BLYP predicts that a neutral Se vacancy (site 2 of 2) in Ge5S2Se2Te (Cm) (30-atom cell) has a computed electronic gap between occupied and empty levels of 0.000 eV. HISS gives the (100) facet of orthorhombic Mg$_{2}$CdZn$_{2}$Se$_{5}$ (Imm2) (film 6.2 angstroms in thickness) a CBM depth below vacuum of 3.29 eV.